Computed values

compound & space group & method & result \\
\hline
orthorhombic AlCu$_{5}$ & Amm2 & r²SCAN & mean Bader atomic volume of copper 12.7 Å3; mean Bader atomic volume of aluminum 7.7 Å3 \\
monoclinic Nb$_{5}$TiC$_{6}$ & C2/m & r²SCAN & mean Bader atomic volume of titanium 8.0 Å3; mean Bader atomic volume of niobium 10.8 Å3; mean Bader atomic volume of carbon 11.8 Å3 \\
rhombohedral Cu$_{16}$MgY$_{2}$ & R3m & r²SCAN & mean Bader atomic volume of yttrium 15.1 Å3; mean Bader atomic volume of magnesium 5.6 Å3; mean Bader atomic volume of copper 14.0 Å3 \\
Ca2Au6Ge3 & P-62m & r²SCAN & mean Bader atomic volume of calcium 14.2 Å3; mean Bader atomic volume of gold 24.3 Å3; mean Bader atomic volume of germanium 17.8 Å3 \\
tetragonal InTiHf$_{2}$ & I4/mmm & r²SCAN & mean Bader atomic volume of hafnium 20.4 Å3; mean Bader atomic volume of titanium 14.9 Å3; mean Bader atomic volume of indium 26.6 Å3 \\
tetragonal praseodymium bismuthide & P4/mmm & r2SCAN+rVV10 & mean Bader atomic volume of praseodymium 24.2 Å3; mean Bader atomic volume of bismuth 37.7 Å3 \\
orthorhombic Al$_{3}$Ti$_{5}$ & Cmmm & r²SCAN & mean Bader atomic volume of titanium 14.0 Å3; mean Bader atomic volume of aluminum 20.3 Å3 \\
rhombohedral TaBa$_{3}$LiO$_{6}$ & R$\bar{3}$c & r²SCAN & mean Bader atomic volume of lithium 3.8 Å3; mean Bader atomic volume of barium 23.7 Å3; mean Bader atomic volume of tantalum 8.9 Å3; mean Bader atomic volume of oxygen 15.6 Å3 \\
triclinic C$_{9}$H$_{11}$BBrF$_{4}$FeO$_{2}$Sb & P$\bar{1}$ & r2SCAN+rVV10 & mean Bader atomic volume of bromine 39.0 Å3; mean Bader atomic volume of fluorine 15.6 Å3 \\
monoclinic NiHgAgF$_{6}$ & C2/c & r2SCAN+U & mean Bader atomic volume of silver 16.3 Å3; mean Bader atomic volume of mercury 19.1 Å3; mean Bader atomic volume of nickel 8.6 Å3; mean Bader atomic volume of fluorine 13.5 Å3 \\
Pd6AgAl & P4/mmm & r²SCAN & mean Bader atomic volume of palladium 16.3 Å3; mean Bader atomic volume of silver 15.1 Å3; mean Bader atomic volume of aluminum 6.8 Å3 \\
monoclinic ThPbTl$_{2}$Se$_{4}$ & P2/m & r2SCAN+rVV10 & mean Bader atomic volume of thallium 31.7 Å3; mean Bader atomic volume of lead 25.7 Å3; mean Bader atomic volume of thorium 22.5 Å3; mean Bader atomic volume of selenium 34.0 Å3 \\
tetragonal GaIr$_{3}$V$_{2}$ & P4/mmm & r²SCAN & mean Bader atomic volume of vanadium 9.0 Å3; mean Bader atomic volume of iridium 18.2 Å3; mean Bader atomic volume of gallium 10.2 Å3 \\
orthorhombic MoTiHf & Amm2 & r²SCAN & mean Bader atomic volume of hafnium 17.4 Å3; mean Bader atomic volume of titanium 14.3 Å3; mean Bader atomic volume of molybdenum 22.8 Å3 \\
monoclinic SbTe$_{3}$ & C2/m & r2SCAN+rVV10 & mean Bader atomic volume of antimony 28.0 Å3; mean Bader atomic volume of tellurium 32.3 Å3 \\
Sr3In4Ga2 & C2/m & r²SCAN & mean Bader atomic volume of strontium 21.4 Å3; mean Bader atomic volume of indium 34.8 Å3; mean Bader atomic volume of gallium 27.8 Å3 \\